bare m-ZrO2(-111) surface, O atom (in C3H7O; bonded to C, and to Zr of the surface) of reacted Ti(OiPr)4 (split into C9H21O3Ti (on O and Zr) and C3H7O (on Zr)), at a coverage of 0.56/nm²
functional: r²SCAN ΔSCF on r²SCAN+rVV10 geometries
remark: its lab check passed, but had no case like this; other products may be lower
O 1s core ionization energy (relative to the vacuum level of the surface with no adsorbate, calibrated using one experimental peak): 535.23 eV
O 1s core-level shift with respect to the substrate line: 0.08 eV
initial-state contribution to the substrate-referenced oxygen 1s binding-energy shift: -0.58 eV
O 1s final-state shift vs. the substrate line: 0.66 eV

Mo3Al in Pm-3n, Sb-on-Mo substitution
functional: optB86b-vdW on r²SCAN geometries
remark: not checked against measurements
heat of solution of antimony (references: bulk Sb and bulk Mo): 2.52 eV

N on O's site near the interface of amorphous Al2O3 on amorphous InGaZn4O7, 0.0 Å into the amorphous Al2O3 from interface 1, at a site bonded to 2 Al + 2 Zn, Fermi level at the VBM of amorphous InGaZn4O7, against N2 molecules and O2 molecules
functional: DFT-HSE06
remark: one site in one model; includes a wider rearrangement of the stack; not checked against measurements
formation energy (q = +2): 1.67 eV

CH3OH(a) → CH3(a) + OH(a) on fluorine-precovered molybdenum (321) at 10.8 F nm⁻², A = 1.11 nm²
functional: harmonic transition-state theory on optB88-vdW//rev-vdW-DF2
remark: the same calculation in rev-vdW-DF2 missed its lab check on clean surfaces' barriers; a structure isn't fully relaxed
log10 of the rate constant of the forward reaction in s⁻¹ at 200 °C: 5.6
log10 of the rate constant of the forward reaction in s⁻¹ at 300 °C: 7.4
log10 of the rate constant of the forward reaction in s⁻¹ at 400 °C: 8.7
log10(k_rev/s⁻¹) at 300 °C, per site at unit coverages: -1.3
decadic logarithm of the reactive sticking coefficient at 300 °C in the absence of blocking by the layer: -4.3

h-BN in P63/mmc, pair made of a B vacancy and N on the B site, at the measured lattice, charge 0, spin 1/2, about Cs symmetry, nucleus: B with 3 N at 1.40 to 1.46 Å, 2.84 Å from the atom with the most spin
functional: r²SCAN on HSE06 geometries
¹¹B quadrupolar coupling constant CQ: 3.75 MHz
Voronoi atomic spin population ρ: -0.005 electrons

activated complex in the gas-phase addition reaction between WO2Cl2 and HF that gives WO(OH)Cl2F, on the singlet potential energy surface
functional: ωB97X-D3(BJ)
H-F distance (breaking bond): 1.23 Å
Mayer bond order (MBO) of the H–F bond being broken: 0.39
forming W–F bond length: 2.22 Å
Mayer bond order between the bond-forming W and F atoms: 0.40
forming H–O bond length: 1.17 Å
Mayer bond order between the bond-forming H and O atoms: 0.52

amorphous Ga-Zn-O with Ga:Zn = 1:1, Zn atom (bonded to 4 O; 2.69 Å from the defect) at interstitial H (charge +1; as a hydroxyl; nearest metals Ga at 2.4 Å, Zn at 2.7 Å, Ga at 2.8 Å, Zn at 2.8 Å and Ga at 3.4 Å)
functional: DFT-r2SCAN
remark: not checked against measurements; a learned potential made the glass; without the cell's charged background, about 0.2 eV higher per unit of positive charge; with the core hole its sign may differ
Zn 1s binding energy shift without final-state effects, relative to the Zn average in the defect-free film: 0.41 eV
initial-state Zn 1s core-level binding energy shift relative to the same atom in the defect-free structure: 0.42 eV

AlH(CH3)2_ads → AlH(CH3)_ads + CH3_ads on the Al/Sc-terminated (111) face of Al3Sc (areal density of preadsorbed Sc = 10.3 nm⁻²), A = 1.16 nm²
functional: rev-vdW-DF2
remark: this method missed its lab check on clean surfaces' barriers; the program warned about an electronic state; the clean surface's value is doubtful; further bonds break past the saddle
transition-state destabilisation relative to the clean surface, both energies referenced to the gas (positive = less stable): -1.31 eV